crystal	symmetry	functional	remark	magnetic moment per atom [Bohr magnetons per atom]
CsCuS2	Cmcm	DFT-r2SCAN	-	0.00
NdTc6Si2	I4/mmm	DFT-r2SCAN	4f moments left out	0.00
BiGaPt₂Zr₂	P4̄m2	DFT-r2SCAN	-	0.00
K2CaSiTe4	I-42m	r²SCAN+rVV10	-	0.00
Ca2MgTe2I2	R-3m	HSE06+D3	-	0.00
InTl₂KF₆	Fm3̄m	DFT-HSE06	-	0.00
NbBiS₂	R3m	DFT-PBEsol	-	0.00
RhPdAl2	Fm-3m	DFT-r2SCAN	-	0.00